Computed values

rev-vdW-DF2//r²SCAN+rVV10 gives the etch step (*C)2SiH2 + H(g) → (*C)SiH3 + *C• (H• breaking the Si-C back bond, from the Si side; once the site has reacted with 1 H2) on H-covered 4H-SiC(0001) with one adatom bound to each topmost Si (0.98 nm² surface cell) (remark: r2SCAN+rVV10 missed its lab check on barriers; a lower path may exist; on the hexagonally stacked one of this polytype's two terraces; semilocal DFT tends to lower or remove radicals' barriers) an E_a (from the adsorbed state) of 0.07 eV, a ΔE_TS vs. isolated reactants of -0.02 eV and an overall reaction barrier, taken as the greatest climb from any state to one after it of 0.07 eV.
HSE06-D3//r²SCAN+rVV10 predicts that adsorbed WF6 on a bare monoclinic HfO2 (001) surface (coverage 0.95 per nm², reacted: split into WOF5 (with O from the surface, on Hf) and F (on Hf), 1 W-F bond opened) (remark: not checked against measurements; the surface is metastable, as it has a lower form; other products may be lower) has an energy of reactive adsorption from the gas phase, negative for exothermic adsorption of -4.07 eV.
DFT-r2SCAN predicts that a Ga atom (bonded to 4 O; 3.16 Å from the defect) at an O vacancy holding two H (charge +2; as one H on metal and a hydroxyl; the missing O was bonded to 2 In, 1 Ga and 1 Zn; nearest metals Ga at 1.7 Å, Zn at 2.2 Å, In at 2.3 Å, In at 2.3 Å and In at 3.7 Å) in amorphous InGaZnO4 cooled from the melt at 270 K/ps (remark: not checked against measurements; a learned potential made the glass; without the cell's charged background, about 0.2 eV higher per unit of positive charge; with the core hole its sign may differ) has a Ga 1s binding energy shift without final-state effects, relative to the Ga average in the defect-free film of 0.12 eV and a Ga 1s binding energy shift without final-state effects, relative to the same atom in the absence of the defect of 0.25 eV.
B2GP-PLYP-D3(BJ)//ωB97X-D3(BJ) gives the gas-phase dissociative electron attachment e⁻ + Ta(NtBu)F3 → TaF3 + NtBu⁻ (remark: not checked against measurements) a thermodynamic threshold energy at 0 K of 5.91 eV.
LAK on r²SCAN geometries gives an O atom (bonded to 2 In and 1 Ga; 2.44 Å from the defect) at an O vacancy holding two H (charge 0; as two H on metals; the missing O was bonded to 2 Ga and 1 Zn; nearest metals Ga at 1.7 Å, Zn at 2.0 Å, Ga at 2.0 Å, Ga at 3.1 Å and In at 3.4 Å) in amorphous indium gallium zinc oxide with an atomic ratio of In:Ga:Zn = 1:3:2 (remark: such values missed their lab check; a learned potential made the glass) a ¹⁷O quadrupole coupling constant (C_Q) of 4.31 MHz.
ωB97X-D3(BJ) gives the transition state of the gas-phase reaction Si(CH3)2(N(CH3)2)2 + SiH(NH2)3 → SiH(CH3)2(N(CH3)2) + Si(NH2)3(N(CH3)2) (singlet path; second reactant: a molecular model of a hydride on nitride; surface modeled: silicon nitride) an incipient Si–N bond distance of 1.82 Å and a Mayer bond order of the incipient Si···N bond of 0.80.
harmonic transition-state theory on optB88-vdW//rev-vdW-DF2 gives the reaction Mo(CH2CHCH2)* + O* → Mo* + CH2CH(CH2)O* on Mo(111) (remark: the same calculation in rev-vdW-DF2 missed its lab check on barriers; the saddle has no imaginary mode on a rigid slab; the saddle is only one stage's, and another may be higher; DFT didn't follow the whole path) a log10 of the forward rate constant in s⁻¹ at 200 °C, per site at unit coverages of -9.8, a log10 of the forward rate constant in s⁻¹ at 300 °C, per site at unit coverages of -5.9, a log10 of the forward rate constant in s⁻¹ at 400 °C, per site at unit coverages of -3.2 and a log10 of the reverse rate constant in s⁻¹ at 300 °C, per site at unit coverages of 7.3.
ωB97M-V//ωB97X-D3(BJ) predicts that gaseous CuCl(OH2) (name: aquachlorocopper) (remark: not checked against measurements; unsure, as CCSD(T) disagrees; the double hybrid and the other functionals disagree) has a vertical ionization energy of 9.13 eV.
DFT-r2SCAN gives the hop of a single Cu impurity into an adjacent Rh vacancy in Rh [Fm-3m, no. 225] (jump distance 2.69 Å, fractional displacement (0, 0.5, 0.5)) (remark: not checked against measurements) a migration energy E_m of 0.85 eV.
B3LYP-D4/C-PCM with no outer waters predicts that [Ni(C3H10N2)(H2O)4]²⁺ dissolved in water (octahedral, triplet, ligand bound by 2 amine N; ligand, in any protonation state: 1,3-diaminopropane) has a highest harmonic frequency of 3831 cm-1.
transition-state theory with Eckart tunneling on ωB97M-V//ωB97X-D3(BJ) predicts that the gas-phase reaction HfCp2Cl2 + Si(OH)2(OSiH3)2 → Hf(OSi(OH)(OSiH3)2)Cp2Cl + HCl (second reactant: a molecular model of a geminal silanol; surface modeled: silica) (remark: not checked against measurements; overstated, as the saddle lies below the reactants) has a high-pressure-limit log₁₀(reaction efficiency per collision) at 100 °C of -6.9, a high-pressure-limit log₁₀(reaction efficiency per collision) at 200 °C of -7.3, a high-pressure-limit log₁₀(reaction efficiency per collision) at 300 °C of -7.6 and a high-pressure-limit log₁₀(reaction efficiency per collision) at 400 °C of -7.7.
HSE06+rVV10 on r²SCAN+rVV10 geometries predicts that Ni on free-standing pristine 1L 1H-MoS2 under +4% biaxial strain (tensile) (remark: not checked against measurements) has a barrier to cross the sheet from its landing position of 1.84 eV.
DD-r²SCAN gives a Ge substitutional on N in alpha-GaN (total magnetic moment 2 μB for q = +3 and 3 μB for q = +2) (remark: one charge is never the lowest (negative U); the same atoms are lower as another defect; the spin is unsure) a ΔQ in the one-dimensional configuration coordinate diagram (+3/+2) of 8.09 amu^½ Å and a ΔR_max between charge states +3 and +2 of 0.69 Å.
r²SCAN+rVV10 gives a 180° wall with an (100) wall plane in the polar o-phase (Pca2_1) of Hf0.5Zr0.5O2 (with the tetragonal pattern reversed and the polar layers in register, cations ordered in planes that alternate along c, at -3% biaxial strain across the polar axis) (remark: not checked against measurements) a theoretical energy gap (of a single domain, on the supercell's k-mesh) of 4.48 eV, a theoretical energy gap (with the walls, on the supercell's k-mesh) of 4.34 eV, a valence-band edge shift with respect to the single domain of 0.07 eV and a conduction band offset relative to a single domain of -0.06 eV.
HSE06-D3(BJ)//r²SCAN+rVV10 predicts that the reaction NH2* + H* → NH3(g) (recombinative desorption) at an adatom and the nearest rest atom (N-H and In-NH2) on otherwise H-covered InN(0001)-2×2 with N adatoms (1.30 nm² cell) (remark: r2SCAN+rVV10 missed its lab check on barriers; a structure isn't fully relaxed) has an E_a,overall incl. desorption (largest energy increase from any state to a later one) of 2.86 eV.
r²SCAN ΔSCF on r²SCAN+rVV10 geometries predicts that a Cl atom (in Cl3Si; bonded to Si, and to Al of the surface) of reacted SiCl4 (split into Cl3Si (on Al and O) and Cl (on Al)) on bare alpha-Al2O3 (0001) (θ = 0.73 nm⁻²) (remark: not checked against measurements; other products may be lower) has a Cl 2p3/2 core-level shift (CLS) from the line of Cl bound to Si in gas-phase SiCl4 of -0.85 eV, a Cl 2p3/2 XPS shift due to initial-state effects, relative to Si-bound Cl in SiCl4 vapor of 0.25 eV and a final-state effect on the Cl 2p3/2 core-electron binding energy shift from Cl bonded to Si in gaseous SiCl4 of -1.10 eV.
rev-vdW-DF2//r²SCAN+rVV10 gives the reaction BuSH → C4H9S* + H* (by C-H scission; BuSH = butanethiol) on bare Ir(111) (1.02 nm² cell) (remark: not checked against measurements) a reaction energy to the adsorbed products relative to the separated reactants (annealed surface) of -1.63 eV.
r²SCAN + Boltzmann transport with a constant mean free path predicts that Ni6Lu3Si2 [Im-3m, no. 229] (r2SCAN-relaxed structure) (remark: this method missed its lab check; the bands' parts of the mean Hall coefficient nearly cancel, so unequal scattering could change even its sign) has a single-band carrier concentration at 295 K from the absolute value of the mean R_H of 0.468 ×10²² cm⁻³ and a Hall mobility μ_H at 295 K per nanometer of mean free path of 2.62 cm² V⁻¹ s⁻¹.
ωB97M-V/SMD//B3LYP-D4 with 12 explicit outer waters gives the complexation equilibrium [CrF(H2O)5]²⁺ + F⁻ ⇌ [CrF2(H2O)4]⁺ + H2O in water (remark: this method missed its lab check; the method's mean absolute error on like measurements is 1.8 log units) a base-10 logarithm of the binding constant K at 25 °C of 3.1 and a ΔG° of reaction at 25 °C of -17.6 kJ/mol.
rev-vdW-DF2 gives the reaction Sc(CH3NC(CH3)NCH2)(Me-amd)* → Sc(Me-amd)* + CH3NC(CH3)NCH2* on Sc/Si-terminated ScSi(010) (axes c < a < b) (Me-amd: N,N'-dimethylacetamidinate) (remark: the program warned about an electronic state) a length of the breaking Sc-N bond in the transition state of 3.59 Å, a transition-state imaginary-mode wavenumber with immobile slab atoms, sign dropped of 51 cm-1, a net Bader charge of the adsorbate at the transition state of -1.69 e and a ΔZPE‡ (forward) of -0.05 eV.
PBE0-D3(BJ) gives gaseous InFCl2 a dipole moment of 1.02 D, a highest occupied molecular orbital eigenvalue, ε_HOMO of -9.65 eV, a theoretical E_LUMO − E_HOMO of 6.61 eV, a ZPE correction to the electronic energy of 10.2 kJ/mol, a standard absolute molar entropy, 298 K of 337 J/(mol K) and a harmonic ν̃ of the most intense IR band of 614 cm-1.
ωB97M-V/C-PCM//B3LYP-D4 gives HF + Si(OH)2(OSiH3)2 → SiH3(OH) + SiF(OH)2(OSiH3) (in water) (undissociated species, c = 1 mol/L, pure H2O as implicit solvent only) (remark: checked against only a few measurements) a Gibbs free energy change for the reaction at 25 °C of -24.1 kJ/mol.
PBE0-D3(BJ) gives gaseous MnBr a dipole moment of 2.91 D, a highest occupied molecular orbital eigenvalue, ε_HOMO of -5.81 eV, a theoretical E_LUMO − E_HOMO of 3.27 eV, a ZPE correction to the electronic energy of 1.7 kJ/mol, a standard absolute molar entropy, 298 K of 265 J/(mol K) and a harmonic ν̃ of the most intense IR band of 284 cm-1.
DFT-r2SCAN predicts that a Ga atom (neighbours O at 1.94, 1.94, 1.97 and 2.11 Å; H at 1.55 Å; nearest metal Ga at 2.88 Å; 1.55 Å from the defect) at interstitial H (charge -1; as H on metal; nearest metals Ga at 1.6 Å, Ga at 2.4 Å, Ga at 2.9 Å, Ga at 3.0 Å and Zn at 3.1 Å) in amorphous Ga-Zn oxide (Ga:Zn = 5:1) (remark: not checked against measurements; a learned potential made the glass; usually not the lowest form at this charge; without the cell's charged background, about 0.2 eV higher per unit of positive charge; with the core hole its sign may differ) has a Ga 1s binding energy shift without final-state effects, relative to the Ga average in the defect-free film of -0.08 eV and a Ga 1s binding energy shift without final-state effects, relative to the same atom in the absence of the defect of -0.63 eV.